Simulation summary

According to GGA-PBEsol, ordered CsPbCl1.5I0.5Br (Pmm2, No. 25) (remark: doubtful: the cell and its end members may not have kept one structure) has a mixing enthalpy with respect to Pmmm Cs2Pb2Cl3Br3 and Pmmm Cs2Pb2Cl3I3 of 5.091 meV per atom.
At the GGA-PBEsol level, ordered CsPbCl1.5IBr0.5 (Pmmm, No. 47) (remark: doubtful: the cell and its end members may not have kept one structure) shows a mixing enthalpy with respect to Pmmm Cs2Pb2Cl3Br3 and Pmmm Cs2Pb2Cl3I3 of 4.773 meV per atom.